Calculated properties

monoclinic AmCl2 (P21/c); r2SCAN; B0 23 GPa
cubic Mn6FeInO2 (Fm-3m), -1.2% biaxial strain in the (001) plane; HSE06; magnetic moment 2.70 μ_B/atom
monoclinic Rb4IrO4 (C2/m); MACE-MPA-0+D3(BJ) (machine-learned potential); heat of formation -1.36 eV atom⁻¹
monoclinic AlGa3Sn4S4 (Pm), at 1.5 GPa; HSEsol (remark: doubtful: the cells may differ in a second way, such as a distortion that only some of them made, so their differences needn't come from the stated change); average DOS within approximately ±0.4 eV of the Fermi level 0.261 states/eV per atom
orthorhombic ZnIn5 (Cmmm); optB88-vdW; calculated band-gap energy 0.00 eV
tetragonal AgLi8 (I4/mmm); PET-OMat-S (machine-learned potential); elastic stiffness coefficient c44 12.29 GPa; VRH Poisson's ratio 0.305; longitudinal sound speed in the polycrystalline material 4.138 km/s; polycrystalline shear wave velocity 2.193 km/s; Debye temperature ΘD from the average sound velocity 276.1 K
rhombohedral ordered AlP0.5As0.5 (R3m), -2.4% biaxial strain in the (10-10) plane; GFN1-xTB (tight binding); mean atomic volume 20.8 Å³ per atom
Ag2Mo2O7 (P-1), +1% biaxial strain in the (100) plane; PBEsol (remark: doubtful); me* 1.36 m_0